| formula | symmetry | case | theory | result |
|---|---|---|---|---|
| SnTe2 | Pa-3 | - | PET-MAD-S 1.6 (machine-learned potential) | volume per atom 36.6 A^3/atom |
| Ti2Pt2Cu2InAl | P-4m2 | neutral Ti-on-Al antisite, 32-atom cell | r²SCAN | average DOS within approximately ±0.4 eV of the Fermi level 0.412 states/eV per atom |